Computed values

crystal	space group	case	theory	remark	result	lab value
TiBiFe2O6	R3	+0.8% strain applied along the [1-100] axis	PET-OMat-S (machine-learned potential)	not the ground state	atomic volume 12 Å³ per atom	-
Fe2PSe5	Imma	-	DFT (PBEsol)	-	density 5.067 g/cm3; nearest-neighbor distance averaged over all atoms 2.373 Å; a 6.665 Å; cell length b 6.665 Å; lattice constant c 15.86 Å; mean first-shell distance at the Se site 2.454 Å	-
NaLaHfNbO6	F-43m	-	LAK	doubtful: it includes the strain energy of another functional's geometry	formation enthalpy -3.3 eV per atom	-
Pb2HfZrO6	I4mm	at 5 GPa	DFT (PBEsol)	-	m_e* 0.31 m_0	-
Ti4CN3	C2/m	ε = +1.6% along [100], all other strain components zero	PET-OMat-S (machine-learned potential)	-	strain energy 3.629 meV atom⁻¹; applied uniaxial stress (σ > 0 for tension) 7.378 GPa	-
RuCoAl2	Fm-3m	-	DFT (PBE)	-	min. optical phonon freq. at Γ (imag. as negative) 213.7 1/cm	-
ordered Si0.5Ge2.5N4	I-4	biaxially strained by +2% in the (001) plane	DFT (PBE)	-	strain energy 7.387 meV atom⁻¹; mean in-plane normal stress in the tension-positive convention 5.397 GPa	-
ordered Hf0.25Zr0.75O2	R-3m	-	SevenNet-0 (machine-learned potential)	-	atomic volume 11 Å³ per atom	-
CsBrF	I4/mmm	+1.5% biaxial strain in the (001) plane, other dimensions held	PET-OMAD-S (machine-learned potential)	-	strain energy 1.569 meV atom⁻¹; mean in-plane normal stress in the tension-positive convention 0.524 GPa	-
ZrO2	P42/nmc	biaxially strained by +3% in the (001) plane	DFT (PBE)	-	min. optical phonon freq. at Γ (imag. as negative) -62.70 1/cm; ε_∞ (isotropic average) 5.566; static refractive index n(0) averaged over directions 2.359; birefringence (n_e − n_o) -0.233	ZrO2 (tetragonal, P42/nmc): refractive index = 2.05 (film, visible region, approximate); unstrained ZrO2 (baddeleyite, P21/c): size of the birefringence = 0.07 (greatest minus least index); unstrained ZrO2 (tetragonal, P42/nmc): electronic permittivity = 4.9 (average over directions)
2H delafossite CuAlO2	-	biaxially strained by -2% in the (0001) plane	DFT (PBEsol)	doubtful	lattice strain perpendicular to the (0001) planes 0.693 %	-
Cu2InGaS4	I-4	biaxially strained by -0.5% in the (001) plane	DFT (PBE)	-	atomic volume 20 Å³ per atom	-
CoNi2Si6	Immm	+1.5% biaxial strain in the (001) plane	SevenNet-0 (machine-learned potential)	-	strain energy 2.208 meV atom⁻¹; mean in-plane normal stress in the tension-positive convention 1.826 GPa	-
Al3S4	Fd-3m	[001], [110] shear strain component = +1.12%	DFT (PBE)	-	density of electronic states g(E) within roughly 0.4 eV on either side of the Fermi level 0.235 states/eV per atom	-
HfVN2	P4/mmm	-	DFT (PBE)	not the ground state	atomic volume 11 Å³ per atom	-
hexagonal BaZrSe3	P63/mmc	-	MACE-MPA-0 (machine-learned potential)	without LO-TO splitting	highest phonon wavenumber at q = 0 (without LO–TO splitting) 233 1/cm	-